{"formula": "HfO2", "sg": "#29", "case": "O-Si pair (O_i–Si_Hf), charge -1, spin 1/2, about C1 symmetry, nucleus: Hf with 8 O at 2.12 to 2.44 Å, 2.26 Å from the atom with the most spin", "xc": "DD-PBE0 on HSE06 geometries", "remark": "this charge is never the stable one; the electron may be partly the host's own", "spin density integrated over the atom's Voronoi cell [electrons]": -0.010}
{"formula": "3C-CSi", "sg": "#216", "case": "vacancy-P pair (VSi–PSi), 3C polytype, charge -1, spin 1, about Cs symmetry, nucleus: C with 3 Si at 1.82 to 1.83 Å, 3.32 Å from the atom with the most spin", "xc": "r²SCAN on HSE06 geometries", "spin density integrated over the atom's Voronoi cell [electrons]": 0.512}